Formula, System, Theory, Remark, Absolute IR intensity A per cell (E-field perpendicular to the surface) [km/mol]
(101) surface of α-cristobalite SiO2 with 4.9 Q³ silanols/nm², "band of the O-H stretch of hydrogen-bonded OH bonded to Si (the 2nd highest in wavenumber of 3 such; one mode per cell) at the reacting site after the step O-H* + Si(nPr)(OMe)3 → O-Si(nPr)(OMe)2* + MeOH, slab model with a cell area of 1.6 nm²", rev-vdW-DF2, not checked against measurements; the product may have lower forms, 130
"Si(100)-(2×1), with one H on each dimer atom", "band of the antisymmetric C-H stretch of CH3 bonded to N (the lower in wavenumber of 2 such; 5 modes per cell) at the reacting site after the step Si-H* + Hf(NEtMe)4 → Si-Hf(NEtMe)3* + HNEtMe, 1.2 nm² cell", rev-vdW-DF2, not checked against measurements; the product may have lower forms, 40